Computed values

Q: What does r²SCAN+U give for CuZnCoF₆ (C2/c) (remark: without LO-TO splitting)?
A: The highest phonon wavenumber at q = 0 (without LO–TO splitting) is 498 cm-1.

Q: What does r²SCAN give for Sc₂(TeO₃)₃ (P6₃/m) (remark: without LO-TO splitting)?
A: The highest phonon wavenumber at q = 0 (without LO–TO splitting) is 889 cm-1.

Task: estimate the r²SCAN result for Y₃Al₅S₁₂ (Ia3̄d) (remark: without LO-TO splitting).
Answer: highest phonon wavenumber at q = 0 (without LO–TO splitting) 519 cm-1

Task: estimate the r²SCAN result for BaTa₂O₆ (Pbam) (remark: without LO-TO splitting).
Answer: highest phonon wavenumber at q = 0 (without LO–TO splitting) 839 cm-1

Task: estimate the r²SCAN+rVV10 result for Sr(BF₄)₂ (P3̄m1) (remark: without LO-TO splitting).
Answer: highest phonon wavenumber at q = 0 (without LO–TO splitting) 1144 cm-1

Q: What does r²SCAN+rVV10 give for HSO₃F (P2₁2₁2₁) (remark: without LO-TO splitting)?
A: The highest phonon wavenumber at q = 0 (without LO–TO splitting) is 3099 cm-1.

Q: What does r²SCAN give for MgP₃O₉ (Cc) (remark: without LO-TO splitting)?
A: The highest phonon wavenumber at q = 0 (without LO–TO splitting) is 1308 cm-1.

Q: What does r²SCAN give for Y₂ScInS₆ (R3) (remark: without LO-TO splitting)?
A: The highest phonon wavenumber at q = 0 (without LO–TO splitting) is 332 cm-1.

Task: estimate the r²SCAN result for PtIn6Ge2O9 (Fm-3m) (remark: without LO-TO splitting).
Answer: highest phonon wavenumber at q = 0 (without LO–TO splitting) 772 cm-1

Q: What does r²SCAN give for LuBi₂O₄Br (P4/mmm) (remark: without LO-TO splitting)?
A: The highest phonon wavenumber at q = 0 (without LO–TO splitting) is 554 cm-1.

Q: What does r²SCAN give for ThTa2O7 (C2/m) (remark: without LO-TO splitting)?
A: The highest phonon wavenumber at q = 0 (without LO–TO splitting) is 822 cm-1.

Task: estimate the r²SCAN+rVV10 result for HgCN2 (P21/c) (remark: without LO-TO splitting).
Answer: highest phonon wavenumber at q = 0 (without LO–TO splitting) 2101 cm-1

Q: What does r²SCAN give for Ruddlesden–Popper K₂SrTa₂O₇ (remark: without LO-TO splitting)?
A: The highest phonon wavenumber at q = 0 (without LO–TO splitting) is 810 cm-1.

Q: What does r²SCAN+U give for MnAlW₂O₈ (Pc) (remark: without LO-TO splitting)?
A: The highest phonon wavenumber at q = 0 (without LO–TO splitting) is 871 cm-1.

Q: What does r²SCAN+rVV10 give for GeAs2Se4 (R-3m) (remark: has imaginary modes; without LO-TO splitting)?
A: The highest phonon wavenumber at q = 0 (without LO–TO splitting) is 242 cm-1.

Q: What does r²SCAN give for TlBS₃ (P2₁/c) (remark: without LO-TO splitting)?
A: The highest phonon wavenumber at q = 0 (without LO–TO splitting) is 746 cm-1.

Q: What does r²SCAN+rVV10 give for RbDyZnTe₃ (Cmcm) (remark: without LO-TO splitting)?
A: The highest phonon wavenumber at q = 0 (without LO–TO splitting) is 189 cm-1.

Q: What does r²SCAN give for K₃Nb₃O₆(BO₃)₂ (P31m) (remark: without LO-TO splitting)?
A: The highest phonon wavenumber at q = 0 (without LO–TO splitting) is 1325 cm-1.

Q: What does r²SCAN+rVV10 give for Bi₄MnSe₇ (C2/m) (remark: has imaginary modes; without LO-TO splitting)?
A: The highest phonon wavenumber at q = 0 (without LO–TO splitting) is 223 cm-1.

Task: estimate the r²SCAN+rVV10 result for Rb₂MnSe₂ (Ibam) (remark: without LO-TO splitting).
Answer: highest phonon wavenumber at q = 0 (without LO–TO splitting) 231 cm-1

Task: estimate the r²SCAN result for RbLiSO₄ (P2₁/c) (remark: without LO-TO splitting).
Answer: highest phonon wavenumber at q = 0 (without LO–TO splitting) 1193 cm-1

Q: What does r²SCAN give for BaAg₂GeF₈ (P2/m) (remark: without LO-TO splitting)?
A: The highest phonon wavenumber at q = 0 (without LO–TO splitting) is 608 cm-1.

Q: What does r²SCAN+rVV10 give for SnGeOF₂ (C2/m) (remark: without LO-TO splitting)?
A: The highest phonon wavenumber at q = 0 (without LO–TO splitting) is 673 cm-1.

Task: estimate the r²SCAN result for dolomite-type CaSn(BO₃)₂ (remark: without LO-TO splitting).
Answer: highest phonon wavenumber at q = 0 (without LO–TO splitting) 1241 cm-1

Q: What does r²SCAN give for Ag4TeS5 (I4/m) (remark: without LO-TO splitting)?
A: The highest phonon wavenumber at q = 0 (without LO–TO splitting) is 247 cm-1.

Q: What does r²SCAN give for PdF₂ (Pa3̄) (remark: without LO-TO splitting)?
A: The highest phonon wavenumber at q = 0 (without LO–TO splitting) is 385 cm-1.

Task: estimate the r²SCAN result for Ho3ScO6 (R-3) (remark: without LO-TO splitting).
Answer: highest phonon wavenumber at q = 0 (without LO–TO splitting) 646 cm-1

Task: estimate the r²SCAN+rVV10 result for LiAlP₂S₆ (C2/c) (remark: without LO-TO splitting).
Answer: highest phonon wavenumber at q = 0 (without LO–TO splitting) 630 cm-1

Q: What does r²SCAN give for Y₂OS₂ (P2₁/c) (remark: without LO-TO splitting)?
A: The highest phonon wavenumber at q = 0 (without LO–TO splitting) is 516 cm-1.

Task: estimate the r²SCAN+U result for CoV₅O₁₂ (P1) (remark: without LO-TO splitting).
Answer: highest phonon wavenumber at q = 0 (without LO–TO splitting) 938 cm-1

Q: What does r²SCAN give for Ba₂MgF₆ (I4/mmm) (remark: without LO-TO splitting)?
A: The highest phonon wavenumber at q = 0 (without LO–TO splitting) is 553 cm-1.

Q: What does r²SCAN give for Li₂ZnGeO₄ (Pc) (remark: without LO-TO splitting)?
A: The highest phonon wavenumber at q = 0 (without LO–TO splitting) is 751 cm-1.